Calculated properties

C40 tantalum digermanide, compare: mixture | PBEsol against the same mixture relaxed again | energy in PBEsol above the mixture of its competing phases: -91 meV per atom